Calculated properties

SF₆ on hydroxylated h-La₂O₃(0001) (10.0 OH/nm²), coverage 0.83 per nm², reacted: split into SF4 (unbound) and 2 × F (on La), 2 S-F bonds opened
functional: ωB97M-V//r²SCAN+rVV10
remark: not checked against measurements; one of several forms of this termination; the surface is metastable, as it has a lower form; other products may be lower
energy of reactive adsorption from the gas phase, negative for exothermic adsorption: -1.98 eV

reaction Mo(CH2CHCH2)Cp(CO)2* → Mo(CH2CHCH)Cp(CO)2* + H* on Mo(110) precovered with 11.4 H per nm², 1.75 nm² cell
functional: RPBE//rev-vdW-DF2
transition-state level on the energy profile, with the gas-phase reactant as zero: 0.02 eV
transition-state energy relative to that on the clean surface, both referenced to the gas phase: 1.49 eV